Simulation summary

When a neutral Cu vacancy (next to 8 Al and 3 Ru) in RuCoCu2Al6 (P3m1) (40-atom cell, from the pure elements) is calculated with DFT-HSE06 (remark: doubtful: it includes the strain energy of another functional's geometry), the defect formation enthalpy ΔHf is 1.52 eV.